DFT results

Q: What does r²SCAN give for interfacial Cl in the Cu(111)/N-TaN(0001) coincidence interface (N-terminated TaN, WC structure type) (one impurity atom per 0.66 nm², near-coincidence match of 4:3 surface cells, in-plane rotation 30°, misfit accommodated by straining TaN -0.6% and -0.6%) (remark: not checked against measurements; an idealized interface, with no sites tried inside the TaN)?
A: The segregation energy at the preferred site with respect to the substitutional position in bulk Cu (negative = exothermic) is -0.24 eV.

Q: What does rev-vdW-DF2 give for Sb_Al in IrAl(110) (Al/Ir-terminated, site depth 4.4 Å)?
A: The Sb height above the topmost atoms of the clean surface is -4.33 Å, the displacement Δr of Sb from its nominal lattice site is 0.06 Å, the shortest d(Sb–Ir) is 2.60 Å, the shortest d(Sb–Al) is 3.04 Å, the q_Bader(Sb) is 0.91 e and the maximum relaxation distance of any host atom is 0.15 Å.

Q: What does LAK give for Heusler Ni2ScAl (structure optimized with r2SCAN)?
A: The ρ₀ × λ, isotropic constant electron mean free path is 9.06 ×10⁻¹⁶ Ω m².

Task: estimate the ωB97M-V//ωB97X-D3(BJ) result for the polar dissociation of an isolated AlH2(CF3) molecule to AlH2⁺ and CF3⁻ by electron impact (remark: not checked against measurements).
Answer: thermochemical reaction threshold ΔE(0 K) 8.65 eV